Calculated properties

r²SCAN gives trigonal IrInPdO₆ (space group P-31c) an enthalpy of formation of -0.94 eV atom⁻¹.
r²SCAN gives rhombohedral ZnP₂N₄ (space group R-3) an enthalpy of formation of -0.57 eV atom⁻¹.
r²SCAN gives monoclinic CdTl₂K₂F₆ (space group C2/m) an enthalpy of formation of -2.40 eV atom⁻¹.
r²SCAN+rVV10 predicts that orthorhombic C₈H₈Cl₄N₄Pt (space group Cmce) has an enthalpy of formation of -0.16 eV atom⁻¹.
r²SCAN+rVV10 predicts that monoclinic Tl₅I₂Br₃ (space group C2/m) has an enthalpy of formation of -0.82 eV atom⁻¹.
r²SCAN gives orthorhombic Au₅Ba₃ (space group Cmcm) an enthalpy of formation of -0.81 eV atom⁻¹.
r²SCAN gives tetragonal Sn₂ZnAgSr (space group I-4m2) an enthalpy of formation of -0.39 eV atom⁻¹.
r²SCAN+U gives tetragonal MnAgO₃ (space group P4/mbm) an enthalpy of formation of -1.05 eV atom⁻¹.
r²SCAN+U gives rhombohedral Cr₃GaNa₃O₈ (space group R-3m) an enthalpy of formation of -2.17 eV atom⁻¹.
r²SCAN+U gives MnSnF4 (space group I41md) an enthalpy of formation of -2.58 eV atom⁻¹.
r²SCAN gives orthorhombic CdPtSr (space group Pnma) an enthalpy of formation of -0.75 eV atom⁻¹.
r²SCAN predicts that NiSbAs (space group P2/m) has an enthalpy of formation of -0.17 eV atom⁻¹.
r²SCAN predicts that tetragonal Pa₂BaCs₂O₇ (space group I4/mmm) has an enthalpy of formation of -3.30 eV atom⁻¹.
r²SCAN+rVV10 gives monoclinic YAgK₂Br₆ (space group P2₁/c) an enthalpy of formation of -1.76 eV atom⁻¹.
r²SCAN+rVV10 gives tetragonal Na₂KRbSe₂ (space group P4mm) an enthalpy of formation of -1.30 eV atom⁻¹.
r²SCAN predicts that Na3Ce2TiS6 (space group C2/m) has an enthalpy of formation of -1.88 eV atom⁻¹.
r²SCAN predicts that MnPd15Sb4 (space group P4/mmm) has an enthalpy of formation of -0.38 eV atom⁻¹.
r²SCAN gives tetragonal InAu₂Pd₉ (space group P4/mmm) an enthalpy of formation of -0.21 eV atom⁻¹.
r²SCAN+U+rVV10 predicts that monoclinic MnCo₅O₁₂ (space group C2/m) has an enthalpy of formation of -0.96 eV atom⁻¹.
r²SCAN gives Np2O2S (space group P-3m1) an enthalpy of formation of -3.15 eV atom⁻¹.
r²SCAN gives hexagonal PtGdP (space group P-6m2) an enthalpy of formation of -1.48 eV atom⁻¹.
r²SCAN gives cubic Cu₂Ti₄O (space group Fd-3m) an enthalpy of formation of -0.97 eV atom⁻¹.
r²SCAN gives monoclinic Ir₄Fe₃W (space group C2/m) an enthalpy of formation of -0.18 eV atom⁻¹.
r²SCAN gives monoclinic PtRhCa₄ (space group C2/c) an enthalpy of formation of -0.59 eV atom⁻¹.
r²SCAN+U gives trigonal NpSrCsCl₆ (space group P-31c) an enthalpy of formation of -2.51 eV atom⁻¹.
r²SCAN+U+rVV10 predicts that rhombohedral NiTl₃Na₃Br₈ (space group R-3m) has an enthalpy of formation of -1.18 eV atom⁻¹.
r²SCAN+U gives rhombohedral bismuth chromite (space group R3c) an enthalpy of formation of -1.85 eV atom⁻¹.
r²SCAN+rVV10 gives monoclinic Rb₅O₂Cl₂ (space group C2/m) an enthalpy of formation of -1.58 eV atom⁻¹.
r²SCAN predicts that tetragonal Mn₂NbTi₃ (space group P4/mmm) has an enthalpy of formation of -0.05 eV atom⁻¹.
r²SCAN+U+rVV10 predicts that rhombohedral Mn₂Fr₃I₈ (space group R-3m) has an enthalpy of formation of -1.15 eV atom⁻¹.
r²SCAN+U+rVV10 gives CsKFeCl4 (space group P21) an enthalpy of formation of -1.83 eV atom⁻¹.
r²SCAN+rVV10 gives Rb3Li2NpCl9 (space group P-3m1) an enthalpy of formation of -2.25 eV atom⁻¹.